First-principles data

| Formula | Symmetry | System | Functional | Mean electron effective mass [electron masses] |
|---|---|---|---|---|
| monoclinic ordered BeZnTe1.5S0.5 | Cm, #8 | - | HSE06 | 0.36 |
| monoclinic Ca3Hf2SnN6 (calcium hafnium tin nitride) | C2/m, #12 | - | r²SCAN | 0.40 |
| trigonal BSe | P-3m1, #164 | sheet, 2L | rVV10 | 0.33 |
| BaZnTiSe4 | P4/nbm | - | r²SCAN+D3(BJ) | 1.18 |